Calculated properties

| Compound | Symmetry | System | Method | Strain energy per atom [meV atom⁻¹] | Mean in-plane stress σ∥ (positive = tensile) [GPa] |
|---|---|---|---|---|---|
| Ti₂ZrHfS₈ | Cmm2 | +1% biaxial strain parallel to (001) | GFN1-xTB (tight binding) | 1.645 | 1.287 |
| Ti₃NbO₈ | Pmm2 | +3% biaxial strain parallel to (100) | MACE-MPA-0 (machine-learned potential) | 15.46 | 4.475 |